First-principles data

Crystal & Space group & Theory & Bulk modulus [GPa] \\
\hline
BaYPd2P2 & P-3m1 & HSE06 & 93 \\
TiNi2Pt2 & C2/m & HSE06 & 229 \\
HfSb2 & I4/mcm & PBEsol & 100 \\
ScZrAl & I4mm & r2SCAN & 88 \\
LaHgSi & I4_1md & HSE06 & 80 \\
KVBrCl5 & Imm2 & PET-MAD-S 1.6 (machine-learned potential) & 11 \\
TiTa2Ge2Si4 & C222 & MACE-MPA-0 (machine-learned potential) & 199 \\
Co2Pt2CuAl & P4mm & PBEsol & 209 \\